Calculated properties

A surface Mo atom (bonded to 10 Mo, and to 2 Cl of the adsorbate; 0.1 Å above the adsorbate-free surface's top heavy atom) beside the adsorbed product of the step MoCl5 → MoCl4* + Cl* on clean (110) surface of molybdenum (coverage = 0.89/nm2) was studied in r²SCAN ΔSCF on r²SCAN+rVV10 geometries (remark: its lab check passed, but had no case like this; the product may have lower forms), where its Mo 3d5/2 core-level binding energy relative to EF (calibrated against one experimental peak) equals 227.74 eV, its EB(Mo 3d5/2) − EB(substrate Mo 3d5/2) equals -0.15 eV, its Mo 3d5/2 BE shift from the substrate line (initial-state part only) equals 0.07 eV and its ΔBE_final(Mo 3d5/2) vs. substrate peak equals -0.22 eV.
Within ωB97M-V//ωB97X-D3(BJ), the gas-phase dissociation W(O)Me → WMe + O (remark: not checked against measurements) is found to have a ΔE_diss(0 K) of 7.27 eV.
ethyl thiol on an unpassivated ruthenium (0001) surface (associative (non-dissociative) adsorption at 0.99 nm⁻²) was studied in RPA@PBEsol//r²SCAN+rVV10 (remark: this method missed its lab check; at best metastable, as a reacted form is lower in r2SCAN+rVV10), where its E_slab+ads − E_slab − E_ads,free equals -1.47 eV.
Within ωB97M-V//ωB97X-D3(BJ), the unimolecular decomposition FeBr2⁻ → Br + FeBr⁻ in vacuum (remark: not checked against measurements) is found to have a dissociation energy (T = 0 K) of 4.57 eV.
The etch step (*Ge)2(*SiH)GeH + HF(g) + H2O(g) → (*Ge)2(*SiH)GeF + H2(g) + H2O(g) (HF replacing H, with H2O as the proton's relay) on Si0.5Ge0.5(100)-(2×1), with one H on each dimer atom (1.22 nm² cell) was studied in ωB97M-V//r²SCAN+rVV10 (remark: r2SCAN+rVV10 missed its lab check on barriers; one random arrangement of the alloy), where its intrinsic activation energy (relative to the adsorbed reactant) equals 1.84 eV, its ETS relative to the separated reactants equals 1.10 eV, its reverse barrier from the adsorbed products equals 1.91 eV and its maximum energy climb along the path through desorption, from any state to a later one equals 1.84 eV.
a single Co atom inserted into an amorphous SiN:H network with 20 at.% H (charge state -1, averaged over the lowest-energy site in each cell) was studied in r2SCAN (remark: this method missed its lab check; the glass is a bond-switching model), where its dNN of Co equals 1.48 Å.
The H_i defect in zinc-blende cadmium telluride [No. 216] (charge -1, C2v symmetry, atom: the defect's H, with 2 Cd as neighbours) was studied in r2SCAN, where its angle between two H–Cd bonds at the central hydrogen atom equals 117 degrees.
MoOF4 adsorbed on a full inhibitor layer of (dimethylamino)trimethylsilane (bound by SiMe3(NMe2) + H* → SiC3H9* + C2H7N; 2.7 per nm²) on amorphous Al2O3 with 7.2 OH per nm² (1.11 nm² cell, gas at 10 Pa) was studied in transition-state theory on r²SCAN+rVV10 (remark: not checked against measurements; one patch of a glass that a learned potential made; the slab has a lower form; with estimated vibrations), where its log10 of the equilibrium fractional coverage by the intact molecule at 400 °C, ignoring reactions equals -7.2.
the gas-phase dissociative electron attachment e⁻ + MePO3H2 → PO(OH)2⁻ + CH3 (parent molecule: methylphosphonic acid) was studied in r²SCAN-D4//ωB97X-D3(BJ) (remark: not checked against measurements), where its thermochemical onset at 0 K equals 1.50 eV.
Ag2MgZn [No. 225] was studied in r2SCAN (remark: not checked against measurements), where its areal ballistic conductance for transport normal to the (001) plane equals 0.851 ×10¹⁵ S/m², its areal ballistic conductance for transport normal to the (110) plane equals 0.834 ×10¹⁵ S/m², its areal ballistic conductance for transport normal to the (111) plane equals 0.872 ×10¹⁵ S/m² and its average Sharvin conductance per unit area over all plane orientations equals 0.851 ×10¹⁵ S/m².
Within r2SCAN, an O atom (bonded to 3 Ga; 3.02 Å from the defect) at an O vacancy (charge 0; the missing O was bonded to 3 Ga; nearest metals Ga at 1.5 Å, Ga at 1.6 Å, Ga at 2.2 Å, Ga at 3.4 Å and Ga at 3.7 Å) in amorphous Ga-Zn-O with Ga:Zn = 5:1 (remark: not checked against measurements; a learned potential made the glass; with the core hole its sign may differ) is found to have an O 1s XPS binding energy shift (initial-state approximation) referenced to the mean of all O sites in the defect-free film of 0.39 eV and a ΔEB(O 1s, initial state) with respect to the same site in the defect-free cell of -0.20 eV.
the gas-phase reaction SCl2 → SCl + Cl was studied in a collision-limit estimate on PBE0-D3(BJ) (remark: not checked against measurements), where its common logarithm of an upper bound on the high-pressure-limit rate constant in s⁻¹ at 200 °C equals -12.1, its common logarithm of an upper bound on the high-pressure-limit rate constant in s⁻¹ at 300 °C equals -7.1 and its common logarithm of an upper bound on the high-pressure-limit rate constant in s⁻¹ at 400 °C equals -3.7.